crystal; symmetry; case; theory; remark; result
amorphous InGaZnO4 with 6.9 OH per nm²; -; "band of the skeletal bend at Ga bonded to five O (mixed with the bend of OH bonded to Ga and In; Ga-O stretch of O bonded to two Ga and Zn; one mode per cell) at the reacting site after the step O-GaMe2* + H2O → O-GaMe(OH)* + CH4 (earlier: GaMe3 binds at O-H and loses Me as CH4), 1.2 nm² cell"; r²SCAN+rVV10; "one small patch, and a learned potential made the glass; the product may have lower forms"; fraction of the band's vibrational character from the assigned motion 26 %
Ir(111) + 1/4 ML O (fcc hollows, 2×2); -; "band of the antisymmetric Ru-C stretch of CH bonded to two C and Ru (mixed with the symmetric Ir-C stretch of CH bonded to two C and Ir; skeletal bend at CH bonded to two C and Ru; 2 modes per cell) at the reacting site after the step RuCp2 → Ru(C5H5)* + C5H5*, cell area 1.0 nm²"; DFT-PBEsol; "such values missed their lab check in r2SCAN+rVV10; the product may have lower forms"; mean harmonic wavenumber weighted by IR intensity 368 cm^-1
Si2H6 on the Si-terminated (10-12) surface of TaSi2 precovered with 7.9 Br/nm²; -; surface cell area 1.53 nm²; r²SCAN+rVV10//rev-vdW-DF2; "the same calculation in rev-vdW-DF2 missed its lab check on clean surfaces; the surface itself rearranges; it may split as it lands; an adsorbate has partly split; the layer has a lower arrangement that the search missed; may include a further rebuilding of the surface; it binds differently on the clean surface"; ΔE_ads relative to the clean surface (positive = weaker adsorption) 1.29 eV
PtAl; P213; free-standing 1.22 nm thick (100) film, 10 atomic layers, both faces Al/Pt-terminated and cut 0.92 Å above the next Al/Pt layer, with 4.2 Cl atoms/nm² adsorbed in an ordered layer on the top face; PBEsol on rescaled r²SCAN geometries; -; DOS(EF) normalised by the number of atoms in the conductor 0.232 states/(eV atom)
Ga dangling bond with three N back-bonds plus an added H atom near the interface between SiO2 and GaN(1-100); -; depth in GaN = 0.6 Å, relative to interface 1; DFT-r2SCAN; "one site in one model; a lower structure may be missing; the passivant doesn't stay bonded at the defect; the defect moves or rebonds away from this site; its depth differs with its charge; not checked against measurements"; binding energy Eb referenced to an isolated H atom, positive for a bound state, with the defect charge unchanged at +1 1.85 eV
4H-SiC; P63mc; C-site Co, 4H polytype, Co displaced from the quasi-cubic C site into a vacancy-interstitial-like configuration, q = -1; HSE06 (partly with r²SCAN force constants) + T-matrix; "not checked against measurements; the defect's scattering is probably a little low; a charged defect's resonance can depend on the cell's size; from a small supercell, whose images affect the defect strongly"; lowest resonance frequency in phonon scattering from the phase shifts, including broad resonances 5.4 THz
tetragonal TiO2; I41/amd; anatase-type lattice, resolved shear along [100] on the (011) plane, with the other five stress components relaxed; DFT-r2SCAN; -; "bond distance r_Ti–O (bond with the largest elongation, shear strain 14%) 1.993 angstrom; bond distance r_Ti–O (bond with the largest elongation, shear strain 14.9%) 1.997 angstrom; bond distance r_Ti–O (bond with the largest elongation, shear strain 15.3%) 2.003 angstrom; bond distance r_Ti–O (bond with the largest elongation, shear strain 15.8%) 2.012 angstrom; bond distance r_Ti–O (bond with the largest elongation, shear strain 17.5%) 2.006 angstrom"
a 5-atom Sn cluster on Ru(0001), with a full layer of H in fcc hollows; -; lowest form found, unreacted with the surface; r²SCAN+rVV10; "this method missed its lab check; includes the adatoms' reaction with the surface's H"; "energy gain per atom on clustering of isolated adatoms (positive if clustering is favorable) 0.02 eV; dissociation energy for loss of one atom as an isolated adatom -0.11 eV"
Hf(NEtMe)4 adsorbed on bare In0.5Ga0.5As(110); -; molecularly adsorbed at 0.51 per nm²; rev-vdW-DF2//r²SCAN+rVV10; "the same calculation in r2SCAN+rVV10 missed its lab check; the alloy is an ordered stand-in"; adsorption energy, negative when adsorption is favourable -1.26 eV
cassiterite (SnO2); -; complex formed by O-site N and O-site N, charge +2, spin 1, about C1 symmetry, nucleus: N with 1 N at 1.28 Å and 2 Sn at 2.12 to 2.34 Å, part of the defect and with the most spin; PBEsol on HSE06 geometries; the sign means little, as η is near 1; ¹⁴N NQCC 0.72 MHz
free-standing HfO2 slab (parent phase: tetragonal P42/nmc, orientation: (101), cation layers: 6); -; indexed on a 3.6 × 3.6 × 5.2 Å cell, with 2 H2O taken up on each face, doped with 1 La for Hf and 1 interstitial H per 45 Å² cell, dopants in the second cation layer at the face with the lower vacuum level before doping; PBEsol on r²SCAN+rVV10 geometries; "the same calculation in r2SCAN+rVV10 missed its lab check; the doped film is only metastable"; segregation energy E_seg relative to the centre of the film (negative if favourable) -0.031 eV per La
Si2CN4; Aea2; interstitial Ru; r²SCAN with HSE06 band edges; "a lower state may be missing; less sure for a partly filled d or f shell; an unsure finite-size correction; the carriers may be the host's own; a charge may not be stable; the host's gap may be too narrow"; "(3-/2-) CTL above the VBM 4.97 eV; (3-/2-) CTL below the CBM 0.81 eV; (4-/3-) CTL above the VBM 5.40 eV; (4-/3-) CTL below the CBM 0.37 eV"